First-principles data

α-cristobalite SiO2(101) surface with 4.9 single silanol groups per nm², band of the O-H stretch of OH bonded to Hf (the 2nd highest in wavenumber of 3 such; one mode per cell) at the reacting site before the step Hf-O-H* + Zr(NMe2)4 → Hf-O-Zr(NMe2)3* + HNMe2 (earlier: HfCl4 binds at O-H and loses Cl as HCl, then H2O replaces the grafted group's Cl with OH, releasing HCl (three times)), 1.6 nm² per periodic cell; PBEsol (remark: not checked against measurements); per-cell infrared absorption intensity for light polarized normal to the surface: 1.2 km/mol